Computed values

compound  functional  remark  terrace hopping rate per path at 25 °C [s⁻¹]  terrace hopping rate per path at 100 °C [s⁻¹]  terrace hopping rate per path at 250 °C [s⁻¹]  terrace hopping rate per path at 400 °C [s⁻¹]
single ruthenium adatom at the B-type step edge, with its triangular microfacet, on iridium (111)  transition-state theory on PBEsol with r2SCAN+rVV10's prefactor  the same calculation in r2SCAN+rVV10 missed its lab check on barriers; functionals disagree on its spin  1.2e+06  2.3e+07  6.1e+08  3.8e+09